DFT results

Compound; Symmetry; Case; Functional; Remark; Result
tetragonal yttrium iron arsenide (YFe₄As₂); P4₂/mnm; (100) facet, 3.6 Å thick layer; HSE06; doubtful; work function φ 4.28 eV
HfCrRuAl; F-43m; neutral Ru vacancy, 32-atom cell, from the pure elements; PBEsol; -; formation energy 3.23 eV
orthorhombic yttrium vanadium oxide (YVO₃); Pnma; Br-on-O substitution (Br(O)) (4-fold site), 1/24 substitution; r2SCAN+D3(BJ); -; "M_tot per cell 17 μB; maximum site-projected spin moment 1.767 μB"
tetragonal K₂CdSiTe₄(100) surface; I-42m; 4.2 Å thick layer; r²SCAN; -; surface energy γ 0.22 J m⁻²
RbKPtTe2; Imm2; Na substituting for Rb, 1 in 8; HISS; -; "calculated largest Eg near the Fermi energy 1.813 eV; calculated HOMO-LUMO gap 1.813 eV"
tetragonal indium gallium aluminum nitride (InGaAl₂N₄); I-42m; neutral vacant In site (Va(In)), 40 atoms per supercell; HSE06; -; "mean outward relaxation of the nearest neighbours around the defect 0.088 Å; maximum host-atom displacement 0.088 Å"
CaFeC; -; (100) film, about 12 Å thick (on the ordered crystal's own axes), with Y for the outermost Ca; r²SCAN; -; work function φ 3.67 eV
tetragonal CdHgSeTe; P-4m2; As-on-Te substitution (As(Te)) (next to 4 Hg), 1/8 substitution; PBEsol; -; ΔE_sub 0.91 eV